Calculated properties

boron interstitial close to the SiO₂/Si₃N₄ interface, 1.1 Å into the amorphous Si3N4 from interface 2, bonded to 1 N + 2 O at charge +3, bonded to 1 N + 1 O + 1 Si at charge -1, Fermi level at the VBM of amorphous Si3N4, against α-rhombohedral B / HSE (remark: one site in one model; includes a wider rearrangement of the stack; not converged with the cell's size; not checked against measurements) / ΔHf (q = -1) 4.14 eV
the reaction Al(Me-amd)Cl* → Al(Me-amd)* + Cl* on Al/Ru-terminated RuAl(110), Me-amd: N,N'-dimethylacetamidinate / harmonic transition-state theory on rev-vdW-DF2 (remark: this method missed its lab check on barriers) / log10 kf(200 °C) in s⁻¹ 11.7 / log10 kf(300 °C) in s⁻¹ 12.0 / log10 kf(400 °C) in s⁻¹ 12.2 / log10 of the reverse rate constant in s⁻¹ at 300 °C, per site at unit coverages 12.3
[Ti(C₂H₃O₃)(OH)(H₂O)₄]²⁺(aq), octahedral, singlet, ligand bound by 1 alcohol O, protonated at carboxyl O; ligand, in any protonation state: glycolate / B3LYP-D4/C-PCM with no outer waters / largest harmonic wavenumber 3820 cm^-1
monoclinic (P21/c) HfO2 with Se on 6.25% of the anion sites, stress-free, Hf32O60Se4 cell / HSE / mean static dielectric constant at fixed strain 19.9 / minimum principal value of the static relative permittivity tensor at fixed strain 17.1 / intermediate principal low-frequency dielectric constant at constant strain, ionic plus electronic 20.4 / largest principal static dielectric constant at fixed strain 22.2
diamond cubic Si, Ni-Sn pair (Niᵢ–Sn_Si), net spin 1 μB at charge +1 and 0 μB at charge 0 / HISS (remark: the pair isn't bound at some charges; such barriers missed their lab check, and real ones can be far lower) / non-radiative electron-capture barrier by Marcus theory, starting from charge state +1 1.82 eV / classical thermal barrier for hole capture from the 1D configuration-coordinate model, starting charge state 0 0.20 eV / hole capture barrier from Marcus theory (initial charge state 0) 0.19 eV
Al-adatom defect on free-standing monolayer GeS in the puckered phase / r2SCAN+rVV10 (remark: the same atoms are lower as another defect; not checked against measurements) / binding energy of the free neutral atom to the sheet (positive if bound) 1.91 eV
OCH₃-terminated α-cristobalite SiO₂(101) at 4.9 OCH₃ nm⁻², etch step (*O)3Si(OCH3) + HF(g) + H2O(g) → (*O)2SiF(OCH3) + *OH + H2O(g) (HF breaking the Si-O back bond, with H2O as the proton's relay), 1.63 nm² cell / transition-state theory on HSE06-D3(BJ)//r2SCAN+rVV10 with a CCSD(T) cluster correction (remark: r2SCAN+rVV10 missed its lab check on barriers) / log10 of the forward rate constant (s⁻¹) at 25 °C, starting from the adsorbed reactant -14.7 / log10 of the forward rate constant (s⁻¹) at 250 °C, starting from the adsorbed reactant -3.6 / log10 of the forward rate constant (s⁻¹) at 600 °C, starting from the adsorbed reactant 2.3
tetragonal SrTiO₃ in I4/mcm, Cr-for-Ti substitution, charge +1, spin 1/2, about C1 symmetry / PBEsol on HSE06 geometries (remark: some of the distortion may be the host's own) / total chromium spin population 0.90 electrons / total oxygen spin population 0.07 electrons / total strontium spin population 0.01 electrons / total titanium spin population 0.03 electrons
6-layer stack of BN in Ab Bc Ca Ab Ca Ab stacking, sites lettered from the bottom, anions in capitals / rev-vdW-DF2 (remark: not checked against measurements) / VBM energy with the top-side vacuum level set to zero -5.622 eV / conduction band minimum relative to the top vacuum level -1.649 eV
oxygen interstitial (O_i) in amorphous Ga-Zn oxide with Ga:Zn = 1:1, at a site where it rests at charge 0 as a peroxide ion, with O bonded to Ga at 1.93 Å, Zn at 2.02 Å, and O bonded to Zn at 1.96 Å, Zn at 1.96 Å / HSE06 (relaxed in HSE06) (remark: a learned potential made the glass; not checked against measurements, and a related check on crystals missed; the RPA puts such levels lower in energy; one site in one model; may include the glass's own relaxation) / (0/2−) defect level below the bottom of the conduction band 1.43 eV
aqueous [Ce(CHO2)(H2O)7]²⁺, dodecahedral, doublet, ligand bound by 1 carboxyl O; ligand, in any protonation state: formate / ωB97M-V/SMD//B3LYP-D4 with no outer waters / intrinsic atomic orbital partial charge on cerium 1.53 e / net charge on the CHO₂ ligand from IAO population analysis -0.62 e / mean IAO charge of the aqua ligands 0.15 e / maximum hydrogen IAO charge 0.431 e / net spin population (α − β) on Ce 1.01
reaction Co(Me-amd)2* → Co(Me-amd)* + Me-amd* on Si-terminated CoSi2(111) precovered with 8.1 H per nm², 1.49 nm² cell, Me-amd: N,N'-dimethylacetamidinate / harmonic transition-state theory on optB88-vdW//rev-vdW-DF2 (remark: the same calculation in rev-vdW-DF2 missed its lab check on clean surfaces' barriers; the layer has a lower arrangement that the search missed; the saddle has no imaginary mode on a rigid slab; may be too fast, as any rise to the separated fragments isn't counted) / log10 γ (reaction probability per gas-phase collision with the surface, no blocking by the layer, 300 °C) 0.0
(2×2) phase of fcc-site O on Ir(111) at 1/4 ML coverage, C atom (bonded to 3 H and N) of intact adsorbed HNEtMe, coverage 0.98 per nm² / r2SCAN on r2SCAN+rVV10 geometries / net Bader charge of the carbon atom in the ground state 0.25 e / Bader charge on C in the core-hole state, including the charge of the hole -0.82 e / core-hole-induced increase in the adsorbate's Bader electron count (overestimates CT) 0.33
amorphous HfO₂ with 6.7 OH/nm², reaction O-H* + Ta(NtBu)(NEt2)3 → O-Ta(NtBu)(NEt2)2* + HNEt2 (first ligand exchange), 1.19 nm² cell / r2SCAN+rVV10 (remark: not checked against measurements; one patch of a glass that a learned potential made; other bonds change too) / overall reaction energy, from separated reactants to separated products -1.77 eV / ΔE_rxn from the separated reactants to the adsorbed products, prior to desorption -2.50 eV / energy of desorption of the gaseous product 0.73 eV
rock-salt MgO, interstitial O, net spin 1 μB at charge +1 and 0 μB at charge 0 / HISS (remark: such values missed their lab check) / ΔE_rel at q = +1, initial geometry q = 0 1.36 eV / Huang-Rhys parameter for charge state +1, from the relaxed geometry of charge state 0 27 / effective vibrational quantum ħΩ at charge +1 along the generalized coordinate Q between charge states +1 and 0 42 meV / ΔE_rel at q = 0, initial geometry q = +1 1.79 eV / Huang-Rhys parameter for charge state 0, from the relaxed geometry of charge state +1 24 / effective vibrational quantum ħΩ at charge 0 along the generalized coordinate Q between charge states +1 and 0 70 meV
α-Al2O3 in R-3c, Sc on Al's site, charge -1, 1 unpaired electron, no free-carrier scattering, averaged over directions / r2SCAN + T-matrix and Boltzmann transport (remark: this method missed its lab check on dopants that give free carriers; the defect's scattering is probably a little low; leaves out scattering by the defect's spin or reorientation) / defect concentration for a 10% reduction in lattice thermal conductivity at room temperature 5.5e+19 per cm³